At the PET-OMat-S (machine-learned potential) level, zinc substituting for cadmium (6-fold site) in monoclinic Au₃Cd₅ (#15) (1-in-20 replacement) shows a substitution energy of -0.08 eV.

At the LDA level, trigonal Au₂Ag₇ (#162) (remark: doubtful: it includes the strain energy of another functional's geometry) shows a formation energy of 0.00 eV/atom.

According to HSE06, a monoclinic Ti₈Ir₂Ga(0 0 1) slab (#12) (11.9-Å-thick slab) has a density of states within about 0.2 eV of the Fermi level of 0.567 states/eV per atom.

According to HSE06+D3, a free-standing 2D crystal of monoclinic SnPtSSe₃ (#8) (2-layer slab) has a calculated band gap of 1.44 eV.

According to MGGAC, a slab model of the (100) surface of NiAu₅ (approximately 13 Å in thickness, {100}-oriented in the parent tetragonal frame, zinc in place of the outermost gold) has a density of states within about 0.2 eV of the Fermi level of 0.412 states/eV per atom.

At the PBEsol level, a hexagonal Ti₄RuAlN₂(112̄0) slab (#187) (7.3-Å-thick slab) shows a surface energy of 2.56 J/m2.

At the r²SCAN+SOC level, a neutral Ni vacancy (next to 2 Ni and 6 Sn) in Ni3Sn4 (R-3m) (28-atom cell, Sn-rich) (remark: doubtful: it includes the strain energy of another functional's geometry) shows a formation energy of 0.66 eV.

At the LDA level, a monoclinic Pb₃CdSeTe₃(0 1 0) slab (#8) (6.6-Å-thick slab) shows an electron affinity of 4.27 eV.

At the PBEsol level, monoclinic BaSrLaTaO₆ (#8) shows a calculated band gap of 3.65 eV.

At the r2SCAN level, trigonal In₂GaAl₃Sb₆ (#156) shows a lattice constant a of 4.454 Å and a lattice constant c of 21.83 Å.

According to r2SCAN, a tetragonal YHfNi(1 0 1) slab (#129) (14.6-Å-thick slab) has a density of states within about 0.2 eV of the Fermi level of 0.912 states/eV per atom.

According to PET-OMat-S (machine-learned potential), CaPd2Zn2 (I4/mmm) has a formation energy of -0.58 eV/atom.